First-principles data

Y2Zn2Cd [P4/mbm], on the lattice of Y2Zn2In / HSE06 hybrid DFT (remark: doubtful) / DOS within ~0.2 eV of EF 0.744 states/eV per atom
MgTaRu2 [Fm-3m] / r2SCAN meta-GGA / DOS within ~0.2 eV of EF 0.716 states/eV per atom / average Fermi velocity 4.247 10⁵ m/s
Ni2AuSn [Amm2] / r2SCAN meta-GGA / DOS within ~0.2 eV of EF 0.647 states/eV per atom
ScNbRuIn [P4mm], +0.8% uniaxial strain along [100] / DFT (PBEsol) / DOS within ~0.2 eV of EF 0.790 states/eV per atom / average Fermi velocity 2.430 10⁵ m/s / strain energy 0.707 meV/atom / σ_uniaxial (tensile > 0) 1.597 GPa